DFT results

| crystal | symmetry | method | result |
|---|---|---|---|
| Gd4RuCd | F-43m | r2SCAN meta-GGA | Ru-site V<sub>zz</sub> 6.21 ×10²¹ V/m²; (V<sub>xx</sub> − V<sub>yy</sub>)/V<sub>zz</sub> at the Ru site 0.00; unsigned quadrupole coupling constant (QCC) of Ru 69.1 MHz; highest Ru NQR frequency 20.7 MHz; Cd-site V<sub>zz</sub> -1.72 ×10²¹ V/m²; (V<sub>xx</sub> − V<sub>yy</sub>)/V<sub>zz</sub> at the Cd site 0.00 |
| YMgCuAu | No. 216 | r2SCAN meta-GGA | real part of the relative permittivity at 633 nm -8.6; absorptive part ε<sub>2</sub> of the complex permittivity for 633 nm light 5.6 |
| Sr<sub>2</sub>Zn<sub>3</sub>In | No. 8 | r2SCAN meta-GGA | average net Bader charge per Sr atom 1.33 e; average net Bader charge per Zn atom -0.61 e; average net Bader charge per In atom -0.83 e |
| La<sub>6</sub>CoSn<sub>2</sub>S<sub>14</sub> | No. 143 | r2SCAN meta-GGA | cell volume per atom 24.3 Å³ per atom |
| PtSe | No. 131 | r²SCAN shifted to the HSE06 gap | static index of refraction (electronic only) 3.41; clamped-ion dielectric permittivity ε(∞) 11.6; n at 589 nm 4.34; zero-frequency electronic birefringence Δn(0) 0.663; birefringence (λ = 589 nm) 1.644; energy at which direct absorption first reaches 1 per micrometre 1.82 eV |
| Eu<sub>3</sub>HgO | No. 221 | r²SCAN+rVV10 | size of the spin moment per europium atom with spin-orbit interaction included 6.66 Bohr magnetons; size of the spin moment per mercury atom with spin-orbit interaction included 0.18 Bohr magnetons; total m<sub>s</sub> (with SOC) 22.08 μB per formula unit |
| Hf<sub>2</sub>ZrTaN<sub>4</sub> | No. 10 | r2SCAN meta-GGA | per-atom electron population of the occupied N(2p) states 4.1; barycentre of the filled part of the N 2p band referenced to the Fermi energy -6.04 eV |
| monoclinic Sn2Pd2Ce | #11 | HSE06 hybrid DFT | theoretical E<sub>g</sub> 0.00 eV |
| VRu2Rh8 | C2/m | r2SCAN meta-GGA | V-site V<sub>zz</sub> -0.36 ×10²¹ V/m²; (V<sub>xx</sub> − V<sub>yy</sub>)/V<sub>zz</sub> at the V site 0.62; unsigned quadrupole coupling constant (QCC) of V 0.447 MHz; highest V NQR frequency 0.092 MHz; Ru-site V<sub>zz</sub> 1.56 ×10²¹ V/m²; (V<sub>xx</sub> − V<sub>yy</sub>)/V<sub>zz</sub> at the Ru site 0.49 |
| C<sub>38</sub>H<sub>22</sub>Br<sub>2</sub>N<sub>2</sub>O<sub>6</sub>Zn | No. 2 | r²SCAN+rVV10 | N-site V<sub>zz</sub> -7.34 ×10²¹ V/m²; (V<sub>xx</sub> − V<sub>yy</sub>)/V<sub>zz</sub> at the N site 0.22; unsigned quadrupole coupling constant (QCC) of N 3.63 MHz; highest N NQR frequency 2.92 MHz; Zn-site V<sub>zz</sub> 4.59 ×10²¹ V/m²; (V<sub>xx</sub> − V<sub>yy</sub>)/V<sub>zz</sub> at the Zn site 0.52 |
| Ca<sub>2</sub>CdUS<sub>6</sub> | No. 146 | r²SCAN+rVV10 | Cd-site V<sub>zz</sub> 1.94 ×10²¹ V/m²; (V<sub>xx</sub> − V<sub>yy</sub>)/V<sub>zz</sub> at the Cd site 0.00; U-site V<sub>zz</sub> -5.76 ×10²¹ V/m²; (V<sub>xx</sub> − V<sub>yy</sub>)/V<sub>zz</sub> at the U site 0.00 |
| VSbS2 | C2/c | r2SCAN meta-GGA | bulk resistivity times mean free path along the axis where the product is largest 105 ×10⁻¹⁶ Ω m² |
| C<sub>11</sub>H<sub>11</sub>N<sub>3</sub>O<sub>4</sub> | No. 2 | r²SCAN+rVV10 | K<sub>0</sub> 18 GPa |
| Nb<sub>2</sub>PtAu | No. 139 | r2SCAN meta-GGA | DOS at E<sub>F</sub> with SOC 0.60 per eV per atom |
| NiRhPtAl | No. 119 | r2SCAN meta-GGA | DOS at E<sub>F</sub> with SOC 0.60 per eV per atom; E<sub>coh</sub> with spin-orbit coupling 5.26 eV/atom |
| Zn<sub>2</sub>TaN<sub>3</sub> | No. 36 | r²SCAN shifted to the HSE06 gap | energy at which direct absorption first reaches 1 per micrometre 3.73 eV; theoretical optical absorption onset relative to E<sub>g</sub> 0.22 eV; energy at which direct absorption first reaches 10 per micrometre 4.45 eV; α<sub>dir</sub>(589 nm) 0.00 per μm; ideal solar cell efficiency for a 0.5 μm thick absorber with direct absorption only 0.6 % |
| Li2AlRhO4 | C2/m | r²SCAN shifted to the HSE06 gap | energy at which direct absorption first reaches 1 per micrometre 4.00 eV; theoretical optical absorption onset relative to E<sub>g</sub> 0.32 eV; energy at which direct absorption first reaches 10 per micrometre 4.18 eV; α<sub>dir</sub>(589 nm) 0.00 per μm; ideal solar cell efficiency for a 0.5 μm thick absorber with direct absorption only 0.1 % |
| C<sub>10</sub>H<sub>13</sub>ClN<sub>2</sub>O<sub>4</sub>S | No. 12 | r²SCAN+rVV10 | nearest-neighbour H–O distance 0.97 Å; nearest-neighbour H–N distance 1.04 Å; nearest-neighbour C–H distance 1.08 Å; nearest-neighbour C–N distance 1.31 Å; nearest-neighbour C–O distance 1.32 Å; C–C nearest-neighbor distance 1.38 Å |
| Y<sub>2</sub>Ir<sub>2</sub>Al | No. 15 | r2SCAN meta-GGA | density of states at the Fermi level 0.60 per eV per atom |
| ZnInCrS<sub>4</sub> | No. 74 | r²SCAN shifted to the HSE06 gap | n<sub>a</sub>(589 nm) 2.82; n (E ∥ b, λ = 589 nm) 2.79; refractive index n in the crystallographic c direction at λ = 589 nm 2.81 |
| MgMnSi<sub>2</sub>O<sub>6</sub> | No. 61 | HSE06 hybrid DFT | theoretical E<sub>g</sub> 4.81 eV |
| KBBr<sub>3</sub> | No. 14 | r²SCAN+rVV10 | cell volume per atom 27.3 Å³ per atom |
| D022-scandium trialuminide | - | r2SCAN meta-GGA | interband contribution to ε<sub>2</sub> at 0.5 eV 31; interband contribution to ε<sub>2</sub> at 0.75 eV 28; interband contribution to ε<sub>2</sub> at 1 eV 29; interband contribution to ε<sub>2</sub> at 1.25 eV 23; interband contribution to ε<sub>2</sub> at 1.5 eV 15; interband contribution to ε<sub>2</sub> at 2 eV 15 |
| TeSO<sub>4</sub> | No. 9 | r²SCAN with spin–orbit coupling | spin splitting ΔE<sub>VB</sub> 0.00 meV; spin splitting of the conduction band 130 meV |
| MnPd<sub>4</sub>Sb | No. 12 | r2SCAN meta-GGA | average QTAIM atomic volume of Mn 11.1 Å³; average QTAIM atomic volume of Pd 16.8 Å³; average QTAIM atomic volume of Sb 17.2 Å³ |
| CrRh<sub>3</sub>Zn<sub>2</sub> | No. 123 | r2SCAN meta-GGA | d(log moment)/d(log volume) 1.04; bulk modulus 198 GPa |
| Y<sub>2</sub>CuGe<sub>4</sub>O<sub>12</sub> | No. 2 | r²SCAN+U | cell volume per atom 13.2 Å³ per atom |
| Mg<sub>2</sub>Ag<sub>2</sub>Ga | No. 12 | r2SCAN meta-GGA | interband contribution to ε<sub>2</sub> at 0.5 eV 94; interband contribution to ε<sub>2</sub> at 0.75 eV 61; interband contribution to ε<sub>2</sub> at 1 eV 43; interband contribution to ε<sub>2</sub> at 1.25 eV 35; interband contribution to ε<sub>2</sub> at 1.5 eV 26; interband contribution to ε<sub>2</sub> at 2 eV 23 |
| PbUCl<sub>6</sub> | No. 163 | r²SCAN+U | effective density of states in the valence band at 300 K 2.4e+20 cm^-3; separation of the two highest valence bands in the VBM spin channel 0.00 eV; magnitude of the VBM offset between spin channels 0.75 eV |
| ordered Ni<sub>2</sub>Ge<sub>0.5</sub>Si<sub>0.5</sub> | No. 62 | r2SCAN meta-GGA | per-atom electron population of the occupied Ni(3d) states 8.9; barycentre of the filled part of the Ni 3d band referenced to the Fermi energy -2.18 eV; per-atom electron population of the occupied Ge(4s) states 1.5; barycentre of the filled part of the Ge 4s band referenced to the Fermi energy -9.70 eV; per-atom electron population of the occupied Ge(4p) states 3.1; barycentre of the filled part of the Ge 4p band referenced to the Fermi energy -4.38 eV |
| Pd<sub>6</sub>Au<sub>5</sub>In | No. 71 | r2SCAN meta-GGA | E<sub>f</sub> -0.24 eV/atom |
| NaZrO(PO4) | C2/c | r2SCAN meta-GGA | theoretical E<sub>g</sub> 4.68 eV |